Calculated properties

According to HSE06 hybrid DFT, SbGa3Se4TeS (Cm) (remark: doubtful: the cell and its end members may not have kept one structure) has a ΔE_mix vs. Cm SbGa3Se4Te2 and Cm SbGa3Se4S2 of 23.26 meV/atom.